Crystal; System; Theory; Remark; Result
low-density non-crystalline InGaZnO4 (mass density 4.75 g/cm³); "Zn atom (bonded to 4 O; 3.57 Å from the defect) at an O vacancy (charge 0; the missing O was bonded to 3 In and 1 Ga; nearest metals In at 2.0 Å, Ga at 2.0 Å, In at 2.2 Å, In at 2.5 Å and Zn at 3.5 Å)"; LAK on r²SCAN geometries; "such values missed their lab check; a learned potential made the glass; the sign means little, as η is near 1"; nuclear quadrupole coupling constant C_Q of ⁶⁷Zn 20.5 MHz
amorphous indium gallium zinc oxide with an atomic ratio of In:Ga:Zn = 4:2:3; "Zn atom (bonded to 4 O; 3.91 Å from the defect) at interstitial H (charge -1; as H on metal; nearest metals In at 1.9 Å, In at 2.1 Å, In at 3.0 Å, Zn at 3.3 Å and Ga at 3.6 Å)"; LAK on r²SCAN geometries; "such values missed their lab check; a learned potential made the glass; usually not the lowest form at this charge"; nuclear quadrupole coupling constant C_Q of ⁶⁷Zn 33.5 MHz
amorphous In-Zn oxide (In:Zn = 1:2); "Zn atom (bonded to 5 O and 1 H; to 5 O without the defect; 1.75 Å from the defect) at interstitial H (charge -1; as H on metal; nearest metals Zn at 1.7 Å, Zn at 1.7 Å, Zn at 1.8 Å, Zn at 2.8 Å and In at 3.2 Å)"; LAK on r²SCAN geometries; "such values missed their lab check; a learned potential made the glass; it may ionize in a larger cell; usually not the lowest form at this charge"; nuclear quadrupole coupling constant C_Q of ⁶⁷Zn 19.0 MHz
amorphous indium gallium zinc oxide with an atomic ratio of In:Ga:Zn = 1:1:2; "Zn atom (bonded to 4 O; 3.85 Å from the defect) at an O vacancy holding two H (charge 0; as two H on metals; the missing O was bonded to 2 In and 2 Zn; nearest metals Zn at 2.1 Å, Zn at 2.2 Å, In at 2.2 Å, In at 2.5 Å and Zn at 3.5 Å)"; r²SCAN; "such values missed their lab check; a learned potential made the glass"; "nuclear quadrupole coupling constant C_Q of ⁶⁷Zn 18.8 MHz; asymmetry ηQ of the quadrupole coupling tensor 0.61"